Computed values

1. In2Zn3S6 [P2/m]: r²SCAN ΔE_f -0.88 eV per atom
2. northupite (Na3MgC2O6Cl): r²SCAN ΔE_f -2.05 eV per atom
3. Sn2SrAs2 [P-3m1]: r2SCAN+rVV10 ΔE_f -0.61 eV per atom
4. Ra2SbTe2F3 [Aem2]: r2SCAN+rVV10 ΔE_f -2.58 eV per atom
5. LuHgSeI [Cmcm]: r2SCAN+D4 ΔE_f -1.36 eV per atom
6. Rh5ScP [P4/mmm]: r²SCAN ΔE_f -0.68 eV per atom
7. NiRhBe2 [Fm-3m]: r²SCAN ΔE_f -0.60 eV per atom
8. Mg3MoN4 [I-42m]: r²SCAN ΔE_f -0.96 eV per atom